[harmonic transition-state theory on RPBE//rev-vdW-DF2] CH₃CH(CH₃)CH₃* → CH₃C(CH₃)CH₃* + H* on N/Ti-terminated TiN(100): log10 of the backward rate constant in s⁻¹ (300 °C, per site at unit coverages) = 7.0, log10 of the reaction probability per collision from the gas (300 °C) = -22.8
[harmonic transition-state theory on r²SCAN+rVV10//rev-vdW-DF2] the reaction AlH(N(CH3)3)* → AlH* + N(CH3)3* on Ir(111) (remark: the same calculation in rev-vdW-DF2 missed its lab check on barriers; the barrier may be far too high, as the path may not begin at the reactant's lowest pose): log10 of the backward rate constant in s⁻¹ (300 °C, per site at unit coverages) = 4.5
[harmonic transition-state theory on optB88-vdW//rev-vdW-DF2] the reaction (Cp)* → cyclo[CCHCHCHCH]* + H* on Al/Ni-terminated NiAl(110) precovered with 12.8 Al per nm², 0.94 nm² cell (remark: the same calculation in rev-vdW-DF2 missed its lab check on clean surfaces' barriers): log10 of the backward rate constant in s⁻¹ (300 °C, per site at unit coverages) = 3.9
[harmonic transition-state theory on RPBE//rev-vdW-DF2] the reaction Ru(chd)(CO)3* → Ru(chd)(CO)2* + CO* on Al-terminated RuAl(100), chd: 1,3-cyclohexadiene (remark: DFT didn't follow the whole path): log10 of the backward rate constant in s⁻¹ (300 °C, per site at unit coverages) = -7.5, log10 of the reaction probability per collision from the gas (300 °C) = -15.6
[harmonic transition-state theory on rev-vdW-DF2] conversion of the adsorbed acetylacetonate complex Al(acac)I to Al(acac)* and I* on RhAl(110) terminated by a mixed aluminum–rhodium layer, acac: acetylacetonate (remark: this method missed its lab check on barriers; an earlier saddle may be higher): log10 of the backward rate constant in s⁻¹ (300 °C, per site at unit coverages) = 10.0
[harmonic transition-state theory on RPBE//rev-vdW-DF2] H₂_ads → 2 H_ads on Mo(110) (N(CH₃)₂ precoverage = 4.5 nm⁻²), lateral cell area: 1.12 nm² (remark: the layer rearranges into a higher form than its reference, and a lower one may exist; no saddle, as the path falls straight to the products): log10 of the backward rate constant in s⁻¹ (300 °C, per site at unit coverages) = 2.4, log10 of the reaction probability per collision from the gas (300 °C, if the layer doesn't block it) = -3.9
[harmonic transition-state theory on RPBE//rev-vdW-DF2] reaction Al(Me-amd)(CH3)2* → Al(CH3)2* + Me-amd* on Ni(111), Me-amd: N,N'-dimethylacetamidinate: log10 of the backward rate constant in s⁻¹ (300 °C, per site at unit coverages) = 9.0, log10 of the reaction probability per collision from the gas (300 °C) = -15.1
[harmonic transition-state theory on optB88-vdW//rev-vdW-DF2] the reaction Al(acac)Cl2* → AlCl2* + acac* on Al-terminated θ-CuAl2(001), acac: acetylacetonate (remark: the same calculation in rev-vdW-DF2 missed its lab check on barriers; the surface itself rearranges; DFT didn't follow the whole path): log10 of the backward rate constant in s⁻¹ (300 °C, per site at unit coverages) = 6.0
[harmonic transition-state theory on RPBE//rev-vdW-DF2] elementary step CH₃CHCH₂* → CH₂CHCH₂* + H* on CH₃C-covered Rh(111) with 4.0 preadsorbed CH₃C per nm², lateral cell area: 1.01 nm²: log10 of the backward rate constant in s⁻¹ (300 °C, per site at unit coverages) = 5.9
[harmonic transition-state theory on rev-vdW-DF2] reaction Ti(cyclo[CCHCHCHCH])* → Ti* + cyclo[CCHCHCHCH]* on Si-terminated C54-TiSi2(111) precovered with 2.2 Ti(Cp) per nm², lateral cell area: 1.82 nm² (remark: this method missed its lab check on clean surfaces' barriers; the program warned about an electronic state; only an estimate, as no saddle converged): log10 of the backward rate constant in s⁻¹ (300 °C, per site at unit coverages) = 9.8
[harmonic transition-state theory on r²SCAN+rVV10//rev-vdW-DF2] formation of Mo(NH₂)* and HBr* from Mo(NH₂)Br* and H* on the (001) facet of β-Mo₂N terminated by both molybdenum and nitrogen (remark: the same calculation in rev-vdW-DF2 missed its lab check on barriers; the saddle is only one stage's, and another may be higher; DFT didn't follow the whole path): log10 of the backward rate constant in s⁻¹ (300 °C, per site at unit coverages) = 11.9
[harmonic transition-state theory on rev-vdW-DF2] elementary step Si₂H₆_ad → 2 SiH₃_ad on Ru(0001) with a Si precoverage of 11.8 × 10¹⁴ atoms/cm², lateral cell area: 1.02 nm² (remark: this method missed its lab check on clean surfaces' barriers; the surface itself rearranges; the layer rearranges into a lower form than its reference; the layer has a lower arrangement that the search missed; a lower path, on which other bonds change too, may exist): log10 of the backward rate constant in s⁻¹ (300 °C, per site at unit coverages) = -8.7
[harmonic transition-state theory on optB88-vdW//rev-vdW-DF2] reaction cyclo[CH(SiH)CHCHCHCH]* → cyclo[CH(Si)CHCHCHCH]* + H* on Ni/Si-terminated NiSi(010) (axes b < a < c) (remark: the same calculation in rev-vdW-DF2 missed its lab check on barriers; a lower minimum than the products' lies just after the saddle): log10 of the backward rate constant in s⁻¹ (300 °C, per site at unit coverages) = 11.1
[harmonic transition-state theory on r²SCAN+rVV10//rev-vdW-DF2] reaction Al(CH₃)₂Cl* + TiI₄* → Al(CH₃)₂ClI* + TiI₃* on the Al-terminated Al₃Ti(110) surface (remark: the same calculation in rev-vdW-DF2 missed its lab check on barriers; close to its periodic image, so may depend on the cell's size; only an estimate, as no saddle converged): log10 of the backward rate constant in s⁻¹ (300 °C, per site at unit coverages) = 11.3
[harmonic transition-state theory on rev-vdW-DF2] SiHBr₃(ads) → SiBr₃(ads) + H(ads) on hexagonal MoSi₂(10-11) (Si termination) (remark: this method missed its lab check on barriers; the surface itself rearranges; DFT didn't follow the whole path): log10 of the backward rate constant in s⁻¹ (300 °C, per site at unit coverages) = 3.6
[harmonic transition-state theory on RPBE//rev-vdW-DF2] the reaction SiF3CH3* → CH3* + SiF3* on Si-terminated tetragonal WSi2(112): log10 of the backward rate constant in s⁻¹ (300 °C, per site at unit coverages) = -10.6, log10 of the reaction probability per collision from the gas (300 °C) = -20.2
[harmonic transition-state theory on r²SCAN+rVV10//rev-vdW-DF2] reaction Co(Cp)* + H* → Co* + CpH* on Al/Co-terminated CoAl(110) (remark: the same calculation in rev-vdW-DF2 missed its lab check on barriers; the energy of spin polarization is rev-vdW-DF2's; the program warned about an electronic state; may be too high, as its change with spin is borrowed; the saddle is only one stage's, and another may be higher; the barrier may be too low, as DFT didn't follow the whole path; DFT didn't follow the whole path; the slab's lower magnetic state isn't used): log10 of the backward rate constant in s⁻¹ (300 °C, per site at unit coverages) = 3.0
[harmonic transition-state theory on r²SCAN+rVV10//rev-vdW-DF2] reaction Co(acac)2* → Co(CH3C(O)CHC(CH2)O)(acac)* + H* on Co/Si-terminated CoSi(100), acac: acetylacetonate (remark: the same calculation in rev-vdW-DF2 missed its lab check on barriers; the energy of spin polarization is rev-vdW-DF2's; may be bound too weakly, as this method favours another spin; the slab's lower magnetic state isn't used): log10 of the backward rate constant in s⁻¹ (300 °C, per site at unit coverages) = 9.7
[harmonic transition-state theory on rev-vdW-DF2] Al(CH₃)₂Cl* ⟶ Al(CH₃)₂* + Cl* at the Al-terminated (110) facet of γ-phase TiAl (remark: this method missed its lab check on barriers; a lower minimum than the products' lies just after the saddle): log10 of the backward rate constant in s⁻¹ (300 °C, per site at unit coverages) = 13.0
[harmonic transition-state theory on rev-vdW-DF2] loss of SiCl from cyclo[C(CH₃)(SiCl)CHCHCHCH](a) to give MeCp(a) + SiCl(a) on PtSi (Si-terminated (011) surface, cell edges b < a < c) (remark: this method missed its lab check on barriers; no saddle, as the path falls straight to the products): log10 of the backward rate constant in s⁻¹ (300 °C, per site at unit coverages) = 7.0
[harmonic transition-state theory on RPBE//rev-vdW-DF2] the reaction Pt(acac)2* → Pt(acac)* + acac* on Pt(111), acac: acetylacetonate (remark: DFT didn't follow the whole path; the saddle is mainly another motion than the bond's breaking): log10 of the backward rate constant in s⁻¹ (300 °C, per site at unit coverages) = 4.9, log10 of the reaction probability per collision from the gas (300 °C) = -16.9
[harmonic transition-state theory on r²SCAN+rVV10//rev-vdW-DF2] the reaction cyclo[CH(SiI)CHCHCHCH]* → cyclo[CH(Si)CHCHCHCH]* + I* on Sc/Si-terminated ScSi(010) (axes c < a < b) (remark: the same calculation in rev-vdW-DF2 missed its lab check on barriers; the program warned about an electronic state; the path may rise further; a lower path, on which other bonds change too, may exist; the barrier may be far too high, as the path may not begin at the reactant's lowest pose; only an estimate, as no saddle converged): log10 of the backward rate constant in s⁻¹ (300 °C, per site at unit coverages) = -11.8
[harmonic transition-state theory on RPBE//rev-vdW-DF2] reaction Al(acac)(CH3)2* → Al(acac)(CH3)* + CH3* on Co(0001), acac: acetylacetonate (remark: no saddle, as the path falls straight to the products): log10 of the backward rate constant in s⁻¹ (300 °C, per site at unit coverages) = 7.4, log10 of the reaction probability per collision from the gas (300 °C) = -20.0
[harmonic transition-state theory on r²SCAN+rVV10//rev-vdW-DF2] the reaction CHCHCHCHC* → CHCHCHC* + CH* on Ru/Si-terminated CsCl-type RuSi(110) (remark: the same calculation in rev-vdW-DF2 missed its lab check on barriers; a lower minimum than the products' lies just after the saddle): log10 of the backward rate constant in s⁻¹ (300 °C, per site at unit coverages) = 8.3